Calculated properties

Task: estimate the ωB97M-V/SMD//B3LYP-D4 with no outer waters result for [La(SO4)(H2O)8]⁺ in aqueous solution (capped square antiprismatic, singlet, ligand bound by 1 sulfuryl O; ligand, in any protonation state: sulfate).
Answer: IAO-derived charge on the lanthanum atom 1.70 e, net charge on the SO4 ligand from IAO population analysis -1.59 e, average IAO charge per water ligand 0.11 e and IAO partial charge of the most positively charged hydrogen atom 0.426 e

Task: estimate the one-shot HSE06 on r2SCAN+rVV10 orbitals and geometries result for a freestanding (101)-oriented Hf0.5Zr0.5O2 thin film 8 cation layers thick, cut from the ferroelectric orthorhombic Pca2_1 phase (polar c axis, alternate Hf and Zr layers, under +1.5% biaxial strain, OH⁻/H⁺ capping, 1 of each per 38 Å² cell, OH⁻ on the positive face and H⁺ on the negative face) (remark: not checked against measurements; sensitive to the arrangement of H; the k-mesh can miss a band edge).
Answer: surface ionization energy at the positive end of the polarization 7.67 eV, ionisation energy I of the surface with negative bound charge 6.14 eV, electron affinity of the positive polar surface 2.87 eV, P− surface electron affinity 1.34 eV and computed band gap (counting any surface states) 4.8 eV

Q: What does r2SCAN+rVV10 give for a free-standing (001) film of 6 cation layers cut from antipolar orthorhombic (Pbca) ZrO2 (indexed on a 10.1 × 5.3 × 5.1 Å cell, with 2 × (O replaced by 2 F) on each face per 53 Å² cell) (remark: not checked against measurements; the k-mesh can miss a band edge)?
A: The IP (average of both sides) is 8.43 eV, the E_vac − E_CBM averaged over both faces is 3.95 eV and the computed band gap (counting any surface states) is 4.5 eV.

Q: What does HSE06 give for Pd hopping between interstitial positions in 3C-carborundum in F-43m, cubic (path: the lowest for long-range travel, charge +1) (remark: not checked against measurements)?
A: The lowest eigenvalue of the saddle-point elastic dipole tensor relative to the orientation-averaged ground state (positive for lattice expansion) is -8.9 eV, the ΔP2 (ΔP1 ≤ ΔP2 ≤ ΔP3), principal values of the saddle-point elastic dipole minus the orientation-averaged ground-state dipole, positive = expansive is -4.1 eV and the ΔP_max, largest principal elastic dipole of the transition state after subtracting the orientation-averaged ground-state dipole (positive for dilatation of the crystal) is 15.9 eV.

Task: estimate the rev-vdW-DF2 result for decomposition of SiH2I2* to SiHI2* + H* on Co/Si-terminated CoSi(100) preloaded with 1.9 (EtCp)/nm² (simulation cell of 1.56 nm² in the surface plane) (remark: not checked against measurements; it may split as it lands).
Answer: energy change of the surface reaction, each species adsorbed on its own -0.02 eV

Q: What does binary-encounter-Bethe (BEB) theory on G0W0 levels//ωB97X-D3(BJ) give for gaseous Sn(hmds)2 (name: bis(bis(trimethylsilyl)amido)tin) (remark: not checked against measurements)?
A: The 10 eV total electron ionisation (EI) cross-section is 0.748 Å², the 12 eV total electron ionisation (EI) cross-section is 3.11 Å², the 15 eV total electron ionisation (EI) cross-section is 10.0 Å², the 20 eV total electron ionisation (EI) cross-section is 25.2 Å², the 30 eV total electron ionisation (EI) cross-section is 45.4 Å² and the 50 eV total electron ionisation (EI) cross-section is 60.1 Å².

Task: estimate the r2SCAN on HSE06 geometries result for Co on Mg's site in MgO in Fm-3m (charge -1, spin 1, about Oh symmetry, nucleus: Co with 6 O at 2.21 Å, part of the defect and with the most spin).
Answer: spin density integrated over the atom's Voronoi cell 1.884 electrons

Q: What does HSE06 give for the complex formed by a Ge atom occupying a Si lattice site and a F atom occupying an O lattice site (GeSi–FO) in α-quartz silicon dioxide (charge-state-specific ground-state geometry) (remark: not checked against measurements)?
A: The P_min (q = +1, EF at VBM), lowest principal value of the elastic dipole tensor Pij (P > 0 for expansion) is -1.4 eV, the intermediate principal value of the elastic dipole tensor (positive = expansive) for charge state +1, Fermi level at the VBM is -0.5 eV and the largest principal value of the elastic dipole tensor in charge state +1 with the Fermi level at the VBM (positive for lattice expansion) is 0.8 eV.

Q: What does r2SCAN with half a core hole give for an O atom (neighbours Zn at 1.91 Å (which has 4 O), In at 2.07 Å (4 O), In at 2.20 Å (5 O); 2.87 Å from the defect) at an O vacancy (charge 0; the missing O was bonded to 3 In; nearest metals In at 1.8 Å, In at 1.9 Å, In at 2.3 Å, Ga at 3.2 Å and Zn at 3.6 Å) in InGaZnO4 (amorphous, low density, 4.75 g/cm³) (broadened by 1 eV, energy scale aligned to the experimental peak of ZnO) (remark: not checked against measurements; a learned potential made the glass)?
A: The oxygen K-edge photoabsorption cross section at peak 1 of 4 is 0.64 Mb, the peak absorption cross section at the oxygen K edge (2nd peak out of 4) is 0.89 Mb, the photoabsorption cross-section σ at the 3rd of 4 O K-edge peaks is 0.76 Mb and the peak absorption cross section σ_peak at the oxygen K edge (4th peak out of 4) is 0.50 Mb.

Q: What does HSE06 give for a Ga vacancy in the interface region of an Al2O3 overlayer on Ga-terminated GaAs(001) (distance into GaAs from interface 1 of 0.1 Å, interface 1 being the upper (001) face of GaAs with cation termination, against Al2O3, neighbours 2 As + 3 O) (remark: one site in one model; a metastable level; includes a wider rearrangement of the stack; the defect moves or rebonds away from this site; not converged with the cell's size; this method missed its lab check; includes rebonding)?
A: The mass-weighted structural difference between the equilibrium geometries in charge states +1 and 0 is 28.6 amu^½ Å.

Q: What does B3LYP-D4/C-PCM give for the first-order saddle point in the aqueous H3O⁺ acid hydrolysis of the Al-Sb bond of the AlCl2(H2O)-SbH2 cluster modelling AlSb (3 further explicit waters, etchant at 1 mol/L, hydrolysis; at this point: Al-Sb breaks and H transfer)?
A: The d(Al–Sb) for the bond to the leaving group is 2.778 angstrom and the modulus of the imaginary frequency ωi is 1146 cm^-1.

Task: estimate the BEEF-vdW on rescaled rev-vdW-DF2 geometries result for atomic hydrogen occupying a subsurface interstice of the stepped Rh(211) facet (H areal density 1.4 nm⁻², energetically preferred site between 2.15 and 4.3 Å deep) (remark: the same calculation in rev-vdW-DF2 missed its lab check on pure metals).
Answer: energy relative to adsorbed H 0.85 eV

Task: estimate the LAK with a full core hole on r2SCAN geometries result for an O atom (neighbours Zn at 2.01 Å (which has 4 O), In at 2.12 Å (5 O), In at 2.15 Å (5 O), In at 2.18 Å (5 O)) in amorphous In-Ga-Zn oxide (In:Ga:Zn = 3:1:1) (defect-free, quenched sample 6, 1 eV broadening, energy scale calibrated to ZnO's measured peak) (remark: not checked against measurements; a learned potential made the glass).
Answer: oxygen K-edge photoabsorption cross section at peak 1 of 2 1.22 Mb and peak absorption cross section at the oxygen K edge (2nd peak out of 2) 0.64 Mb

Task: estimate the RPBE on r2SCAN geometries result for Nb on Ru's site in RuAl in Pm-3m (remark: not checked against measurements).
Answer: solution energy of Nb relative to bulk Nb and bulk Ru 0.62 eV

Q: What does ωB97M-V//ωB97X-D3(BJ) give for the gas-phase dissociative ionization e⁻ + Ru(acac)2(cod) → Ru(acac)(cod)⁺ + acac + 2 e⁻ (acac: acetylacetonato, cod: 1,5-cyclooctadiene) (remark: not checked against measurements)?
A: The Eth (thermochemical, 0 K) is 9.47 eV.

Task: estimate the rev-vdW-DF2//r2SCAN+rVV10 result for the removal of one surface atom as PO(g) on initially bare InP(110), after adsorbing 16.3 O per nm² (1.47 nm² cell) (remark: not checked against measurements; a rebuilt layer, which a real surface needn't reach; an upper bound).
Answer: removal energy at the easiest site found, with any ligands taken from the surface 5.11 eV